At the WC level, A15 W3Si shows a D(E) averaged from about 0.4 eV below to about 0.4 eV above EF of 0.438 states/eV per atom.

At the r2SCAN-L level, a (001) slab of Al2MoO6 in P4_2/mnm (film 4.3 angstroms in thickness) shows an ionization energy of 5.8 eV.

At the r²SCAN level, Zr12C6As2PSe3 in P-62m shows a D(E) averaged from about 0.4 eV below to about 0.4 eV above EF of 0.357 states/eV per atom and an alloy formation enthalpy from the P-6m2 parent compounds Zr4C2PSe and Zr4C2AsSe of 2.094 meV per atom.

According to HSE06, sulfur on the oxygen site in Ba2FeNbO6 in Fm-3m (site fraction 1/24) (remark: not the ground state) has a calculated widest DOS gap near the Fermi level EF of 2.323 eV, a calculated energy separation between the highest filled and lowest empty states of 2.323 eV, a M_tot per cell of 20 Bohr magnetons and a largest atomic spin magnetic moment of 4.115 Bohr magnetons.

According to r2SCAN+rVV10, bromine on the iodine site in Cr2Se2ClI in Pmm2 (site fraction 1/4) has a substitution energy of -0.5 eV.

At the r²SCAN level, ScTi3Co8 in R3m (remark: doubtful: a missing or small moment may come from starting with too little spin, or none) shows an average volume per atom of 12 Å^3/atom.

At the PBEsol level, calcium on the samarium site in SmAu2Si2 in I4/mmm (site fraction 1/5) shows a substitution energy of 0.5 eV.

At the PBEsol+SOC level, niobium on the titanium site in TiSnS2Se2 in P-3m1 (site fraction 1/4) (remark: doubtful: the moment doesn't fit the electron count, so bands are partly filled on this k-mesh) shows a M_tot per cell of 0.775 Bohr magnetons, a largest atomic spin magnetic moment of 0.306 Bohr magnetons and a maximum on-site orbital magnetic moment (absolute value) of 0.005 Bohr magnetons.

According to LDA, a neutral P vacancy (7-fold site) in U2Ni12P7 in P-6 (42-atom cell, from the pure elements) (remark: doubtful: it includes the strain energy of another functional's geometry) has a defect formation energy of 3.4 eV.

At the r²SCAN level, Sr4TiRuO8 in Cmmm shows an enthalpy of formation of -2.9 eV per atom.

At the rMS-RPBEl level, a 2D form of Ge8Se3STe4 shows a calculated band gap of 0.6 eV.

According to r²SCAN, a (100) film of HfZrCoAs (about 10 Å thick (on the ordered crystal's own axes), with P for the outermost As) has a WF of 4.1 eV.

At the rev-vdW-DF2 level, yttrium on the calcium site in CaZnIn5 in P4/mmm (site fraction 1/4) (remark: doubtful: it includes the strain energy of another functional's geometry) shows a substitution energy of -0.2 eV.

According to MS-PBEl, the (010) surface of TiWB2 in Pmc21 (9.0 Å film) has a WF of 4.3 eV.

At the optPBE-vdW level, Ca2AgCu4As3 in P-4m2 shows a D(E) averaged from about 0.4 eV below to about 0.4 eV above EF of 0.301 states/eV per atom.

According to r²SCAN, neutral hydrogen at an interstitial site in K2RuBr6 in C2/m (36-atom supercell) has a M_tot per cell of 7 Bohr magnetons and a largest atomic spin magnetic moment of 1.460 Bohr magnetons.

According to PET-OMat-S (machine-learned potential), Ti2IrGe2 in C2/m has an enthalpy of formation of -0.6 eV per atom.

According to PBEsol, a (110) slab of MgZnSe2 in Pna2_1 (film 10.7 angstroms in thickness) has an E_surf of 0.6 J m-2.

At the HSE06 level, a (100)-oriented film of ZrAu2Al2 (film thickness ~8 Å) shows a D(E) averaged from about 0.2 eV below to about 0.2 eV above EF of 0.386 states/eV per atom.

At the TM level, Te4O9 in R-3 shows a calculated widest DOS gap near the Fermi level EF of 2.550 eV and a calculated energy separation between the highest filled and lowest empty states of 2.550 eV.

At the AM05 level, the (010) surface of CaLaO4 in Cm (8.0 Å film) shows a D(E) averaged from about 0.2 eV below to about 0.2 eV above EF of 1.015 states/eV per atom.

According to HSE06, a (11-20) slab of CdZn4SeTe4 in R3m (film 8.6 angstroms in thickness) has an electron affinity of 3.4 eV.

At the PBEsol+DMFT level, manganese on the silver site (3-fold site) in Ag5Bi2O6 in P-31m (site fraction 1/15) shows a largest long-lived d-shell local moment in the paramagnetic state of 3.064 Bohr magnetons and a largest instantaneous d-shell magnetic moment of 3.302 Bohr magnetons.

According to LDA, germanium on the molybdenum site in 2H-MoTe2 (site fraction 1/8) (remark: doubtful: the moment doesn't fit the electron count, so bands are partly filled on this k-mesh) has a calculated energy separation between the highest filled and lowest empty states of 0.000 eV.